First-principles data

An O atom (neighbours Ga at 1.96 Å (which has 4 O), Ga at 2.00 Å (4 O), Ga at 2.02 Å (5 O), In at 2.17 Å (5 O); 2.41 Å from the defect) at an O vacancy (charge +2; the missing O was bonded to 1 In, 2 Ga and 1 Zn; nearest metals In at 2.3 Å, Zn at 2.3 Å, Ga at 2.4 Å, Ga at 2.7 Å and Ga at 2.9 Å) in a-InGaZnO₄ (1 eV broadening, energies calibrated against the measured ZnO peak) was studied in LAK with a full core hole on r2SCAN geometries (remark: such values missed their lab check; a learned potential made the glass; includes a lasting rearrangement of the glass), where its oxygen K-edge photoabsorption onset (defined by σ reaching 0.25 Mb) equals 532.77 eV, its center of gravity of the O K-edge absorption from 528 to 548 eV equals 538.64 eV, its O K-edge XAS peak position (1st of 3 peaks) equals 534.7 eV, its energy position of oxygen K-edge XANES peak 2 of 3 equals 537.9 eV and its energy position of peak 3 of 3 in the O K-edge absorption spectrum equals 544.4 eV. An O atom (neighbours Ga at 1.89 Å (which has 4 O), Zn at 2.02 Å (4 O), In at 2.24 Å (6 O), In at 2.42 Å (5 O); 2.7 Å from the defect) at an O vacancy (charge 0; the missing O was bonded to 4 In; nearest metals In at 1.7 Å, In at 1.9 Å, In at 2.1 Å, In at 2.6 Å and Zn at 3.2 Å) in amorphous In-Ga-Zn-O (In:Ga:Zn = 5:1:3) (1 eV broadening, energies calibrated against the measured ZnO peak) was studied in LAK with a full core hole on r2SCAN geometries (remark: such values missed their lab check; a learned potential made the glass; it may ionize in a larger cell), where its oxygen K-edge photoabsorption onset (defined by σ reaching 0.25 Mb) equals 531.97 eV, its center of gravity of the O K-edge absorption from 528 to 548 eV equals 538.27 eV, its O K-edge XAS peak position (1st of 2 peaks) equals 533.7 eV and its energy position of oxygen K-edge XANES peak 2 of 2 equals 536.7 eV. An O atom (of a hydroxyl; neighbours Zn at 1.97 Å (which has 4 O), In at 2.11 Å (6 O); H at 0.984 Å; 0.98 Å from the defect) at interstitial H (charge +1; as a hydroxyl; nearest metals Zn at 2.5 Å, In at 2.7 Å, Zn at 2.8 Å, Ga at 3.0 Å and Zn at 3.0 Å) in amorphous In-Ga-Zn-O (In:Ga:Zn = 1:3:2) (1 eV broadening, energies calibrated against the measured ZnO peak) was studied in r2SCAN with half a core hole (remark: such values missed their lab check; a learned potential made the glass), where its oxygen K-edge photoabsorption onset (defined by σ reaching 0.25 Mb) equals 533.61 eV, its center of gravity of the O K-edge absorption from 528 to 548 eV equals 539.94 eV, its O K-edge XAS peak position (1st of 2 peaks) equals 534.8 eV and its energy position of oxygen K-edge XANES peak 2 of 2 equals 540.4 eV. An O atom (neighbours Ga at 1.84 Å (which has 4 O), Ga at 1.92 Å (4 O), Zn at 2.03 Å (4 O); 2.14 Å from the defect) at an O vacancy (charge 0; the missing O was bonded to 1 In, 2 Ga and 1 Zn; nearest metals Ga at 1.6 Å, In at 1.7 Å, Ga at 2.1 Å, Zn at 2.5 Å and Zn at 3.6 Å) in amorphous In-Ga-Zn-O (In:Ga:Zn = 1:2:1) (1 eV broadening, energies calibrated against the measured ZnO peak) was studied in r2SCAN with a full core hole (remark: such values missed their lab check; a learned potential made the glass), where its oxygen K-edge photoabsorption onset (defined by σ reaching 0.25 Mb) equals 531.61 eV, its center of gravity of the O K-edge absorption from 528 to 548 eV equals 538.92 eV, its O K-edge XAS peak position (1st of 3 peaks) equals 533.0 eV, its energy position of oxygen K-edge XANES peak 2 of 3 equals 537.2 eV and its energy position of peak 3 of 3 in the O K-edge absorption spectrum equals 543.8 eV. The O atom (of those within 4 Å) whose 1s level changes most at an O vacancy (charge 0) in amorphous In-Zn oxide (In:Zn = 1:3) was studied in LAK with a full core hole on r2SCAN geometries (remark: such values missed their lab check; a learned potential made the glass; most sites may ionize in a larger cell; some sites aren't minima in HSE06; some sites include a lasting rearrangement of the glass), where its 16-site average of the O K-shell photoabsorption threshold E_th (0.25 Mb crossing, 1 eV smearing, calibrated to the experimental ZnO peak position) equals 531.49 eV, its photon energy at which the O K-edge absorption cross-section rises to 0.25 Mb (lowest of 16 sites, 1 eV broadening, calibrated on the experimental ZnO peak) equals 530.52 eV, its oxygen K-edge X-ray absorption threshold, highest of 16 sites, taken where the cross section reaches 0.25 Mb with 1 eV broadening and calibration against the measured peak of ZnO equals 532.33 eV, its 1σ spread in the O K-edge onset energy across 16 sites equals 0.43 eV, its onset energy of oxygen K-shell absorption (0.25 Mb crossing, 1 eV spectral broadening, calibrated with the measured ZnO peak, average of the 3 atoms with bonds to 3 In and 1 Zn) equals 531.26 eV and its onset energy of oxygen K-shell absorption (0.25 Mb crossing, 1 eV spectral broadening, calibrated with the measured ZnO peak, average of the 8 atoms with bonds to 1 In and 3 Zn) equals 531.37 eV. An O atom (neighbours Zn at 1.91 Å (which has 4 O), In at 2.14 Å (5 O), In at 2.21 Å (6 O), Zn at 2.24 Å (5 O)) in amorphous In-Ga-Zn oxide (In:Ga:Zn = 2:1:2) (defect-free, quenched sample 2, 1 eV broadening, energy scale calibrated to ZnO's measured peak) was studied in r2SCAN with a full core hole (remark: such values missed their lab check; a learned potential made the glass), where its oxygen K-edge photoabsorption onset (defined by σ reaching 0.25 Mb) equals 531.59 eV, its center of gravity of the O K-edge absorption from 528 to 548 eV equals 538.36 eV, its O K-edge XAS peak position (1st of 3 peaks) equals 534.1 eV, its energy position of oxygen K-edge XANES peak 2 of 3 equals 536.4 eV and its energy position of peak 3 of 3 in the O K-edge absorption spectrum equals 539.6 eV. An O atom (neighbours Zn at 1.83 Å (which has 3 O), Ga at 1.85 Å (4 O), Zn at 1.95 Å (5 O); 3.48 Å from the defect) at an O vacancy (charge +2; the missing O was bonded to 1 Ga and 2 Zn; nearest metals Zn at 2.4 Å, Zn at 2.5 Å, Ga at 3.0 Å, Zn at 3.6 Å and Zn at 3.6 Å) in amorphous In-Ga-Zn-O (In:Ga:Zn = 1:1:2) (1 eV broadening, energies calibrated against the measured ZnO peak) was studied in LAK with a full core hole on r2SCAN geometries (remark: such values missed their lab check; a learned potential made the glass), where its oxygen K-edge photoabsorption onset (defined by σ reaching 0.25 Mb) equals 531.74 eV, its center of gravity of the O K-edge absorption from 528 to 548 eV equals 538.82 eV, its O K-edge XAS peak position (1st of 4 peaks) equals 534.3 eV, its energy position of oxygen K-edge XANES peak 2 of 4 equals 535.8 eV, its energy position of peak 3 of 4 in the O K-edge absorption spectrum equals 545.1 eV and its 4th peak energy in O K-XANES (of 4 peaks) equals 547.3 eV. An O atom (of a hydroxyl; neighbours In at 2.14 Å (which has 6 O), In at 2.34 Å (6 O), In at 2.43 Å (5 O); H at 0.969 Å; 0.97 Å from the defect) at interstitial H (charge +1; as a hydroxyl; nearest metals In at 2.5 Å, In at 2.8 Å, In at 2.9 Å, In at 3.1 Å and In at 3.1 Å) in amorphous In-Ga-Zn-O (In:Ga:Zn = 3:1:1) (1 eV broadening, energies calibrated against the measured ZnO peak) was studied in r2SCAN with a full core hole (remark: such values missed their lab check; a learned potential made the glass), where its oxygen K-edge photoabsorption onset (defined by σ reaching 0.25 Mb) equals 533.15 eV, its center of gravity of the O K-edge absorption from 528 to 548 eV equals 539.29 eV, its O K-edge XAS peak position (1st of 3 peaks) equals 535.4 eV, its energy position of oxygen K-edge XANES peak 2 of 3 equals 540.9 eV and its energy position of peak 3 of 3 in the O K-edge absorption spectrum equals 547.4 eV.